Compound	Method	Remark	Segregation energy referenced to the solute's lowest-energy site in bulk Ag (negative values favor segregation) [eV]
S migration along the fcc Ag Σ11 (113)[1-10] symmetric tilt GB	r2SCAN	this method missed its lab check	-0.09